## ordered InP0.8Sb0.2 in Cm, #8
r²SCAN+SOC results
remark: doubtful: it includes the strain energy of another functional's geometry
enthalpy of formation: -0.3 eV/atom

## LiCsTeO4 in F-43m, #216
SevenNet-l3i5 (machine-learned potential) results
enthalpy of formation: -1.4 eV/atom

## AuCoSr2C in P4/mmm, #123
LDA results
enthalpy of formation: -0.2 eV/atom

## In2Zn2Sc3Lu in I4mm, #107
PET-OMAD-S (machine-learned potential) results
enthalpy of formation: -0.4 eV/atom

## CsKHgO2 in I4mm
HSE06 results
enthalpy of formation: -1.0 eV/atom

## PtRhRuMo in Pmmm, #47
optB88-vdW results
enthalpy of formation: -0.2 eV/atom

## Au2In3Ag in P-4m2
LDA results
enthalpy of formation: -0.2 eV/atom

## Ti2TaGe6 in C222
PBEsol results
enthalpy of formation: -0.5 eV/atom

## Ti4SnGeAs2Te4 in I-42m
rVV10 results
enthalpy of formation: -0.4 eV/atom

## V4WRu in Cmmm
RPA@r²SCAN results
enthalpy of formation: -0.2 eV/atom

## MnCu2Ba2O2Se2 in I4/mmm, #139
r2SCAN results
enthalpy of formation: -1.7 eV/atom

## Ca2Pd4SiGeBi2 in Amm2, #38
r2SCAN results
enthalpy of formation: -0.6 eV/atom